At the PBEsol level, a neutral V vacancy in Nb4VSi3 in C2/c (32-atom cell, from the pure elements) shows an E_f of 3.09 eV.